HSE predicts that the (010) surface plane of orthorhombic barium magnesium fluoride (BaMgF$_4$) [Cmcm] (14.4 Å film) has an IP of 9.71 eV. GGA-PBEsol gives triclinic MgZn$_5$Ge$_3$O$_{12}$ [P1] a CBM effective mass of 0.29 mₑ. r²SCAN gives a neutral Cu-on-Al antisite (next to 11 Al, 2 Cu and 2 Pt) in IrPt2CuAl8 [C222] (36-atom cell) a DOS near E$_F$ (about ±0.4 eV) of 0.354 states/eV per atom. PET-OMAD-S (machine-learned potential) gives the (001) surface of Pd5AuAl6 [P2/m] (19.5 Å film) a surface energy per unit area of 1.21 J/m^2.